Simulation summary

Ag2 Mn1 O6 Te1 in P-31c by r²SCAN -> density 6.47 g/cm³, energy above competing phases -34 meV/atom, cohesive energy 3.94 eV/atom
LuB3O6 in Cc by r²SCAN -> density 4.82 g/cm³, energy above competing phases 57 meV/atom, cohesive energy 6.85 eV/atom
ordered Hf0.75Zr0.25C in R-3m by r²SCAN -> density 11.08 g/cm³, energy above competing phases 2 meV/atom, cohesive energy 7.97 eV/atom, states at Fermi level 0.12 per eV per atom
Al1 Ga1 O3 in R-3 by r²SCAN -> density 5.30 g/cm³, energy above competing phases 13 meV/atom, cohesive energy 5.68 eV/atom
Ge1 Sc1 Te3 in R-3 by r2SCAN+rVV10 -> density 5.34 g/cm³, energy above competing phases -24 meV/atom, cohesive energy 3.91 eV/atom
B1 N1 Se2 Sn2 in P21 by r2SCAN+rVV10 -> density 5.04 g/cm³, energy above competing phases 39 meV/atom, cohesive energy 4.66 eV/atom
Ge1 P2 Se2 Zn3 in I-42d by r2SCAN+rVV10 -> density 4.83 g/cm³, energy above competing phases 17 meV/atom, cohesive energy 3.24 eV/atom
ordered Mg0.5Cd0.5S in I-42d by r²SCAN -> density 3.48 g/cm³, energy above competing phases 16 meV/atom, cohesive energy 3.40 eV/atom
Zn3 Zr5 in Im-3m by r²SCAN -> density 6.96 g/cm³, cohesive energy 4.25 eV/atom, states at Fermi level 0.948 per eV per atom
Cd1 Ge1 Se1 Te1 in P3m1 by r2SCAN+rVV10 -> density 5.79 g/cm³, energy above competing phases 80 meV/atom, cohesive energy 2.97 eV/atom
Ba4InO in Cmcm by optB86b-vdW -> density 5.22 g/cm³, energy above competing phases 56 meV/atom, states at Fermi level 0.40 per eV per atom
1T-HfS2 by r2SCAN+rVV10 -> density 6.00 g/cm³, energy above competing phases -87 meV/atom, cohesive energy 6.09 eV/atom [measured: density = 6.03 g/cm³ (hexagonal, theoretical density)]
Li1 Na1 S3 Sc1 Se1 Y1 in R3m by r²SCAN -> density 3.36 g/cm³, energy above competing phases 26 meV/atom, cohesive energy 4.80 eV/atom
Ge4 S5 in I4/m by r2SCAN+rVV10 -> density 4.29 g/cm³, energy above competing phases 145 meV/atom, cohesive energy 3.70 eV/atom, states at Fermi level 0.30 per eV per atom
La3BiO3Se3 in R-3m by r2SCAN+rVV10 -> density 6.65 g/cm³, energy above competing phases 11 meV/atom, cohesive energy 5.85 eV/atom
CuAu-ordered Ga0.5Al0.5N by r²SCAN -> density 4.75 g/cm³, energy above competing phases 16 meV/atom, cohesive energy 5.13 eV/atom
O4 Sc7 Zr1 in R3m by r²SCAN -> density 4.17 g/cm³, cohesive energy 5.80 eV/atom, states at Fermi level 0.346 per eV per atom
Hf2 O13 S3 in R-3c by r²SCAN -> density 4.62 g/cm³, energy above competing phases 16 meV/atom, cohesive energy 5.44 eV/atom
Hf1 Os1 Pd1 Sb2 Zr1 in R3m by PBEsol -> density 10.78 g/cm³, energy above competing phases 0 meV/atom
Rb2WO3(TeO3) in R3m by r²SCAN -> density 5.97 g/cm³, energy above competing phases 73 meV/atom, cohesive energy 4.79 eV/atom
ordered W0.5Mo0.5Se2 in P-6m2 by rev-vdW-DF2 -> density 8.02 g/cm³, energy above competing phases 1 meV/atom
As2 Ca1 Si1 in Pna21 by r²SCAN -> density 3.73 g/cm³, energy above competing phases 69 meV/atom, cohesive energy 3.82 eV/atom
Li4 Ni3 O9 Ti2 in C2/m by r²SCAN -> density 4.71 g/cm³, energy above competing phases 21 meV/atom, cohesive energy 5.35 eV/atom
ordered SnSb0.2As0.8 in R-3m by r²SCAN -> density 6.79 g/cm³, energy above competing phases 43 meV/atom, cohesive energy 3.06 eV/atom, states at Fermi level 0.38 per eV per atom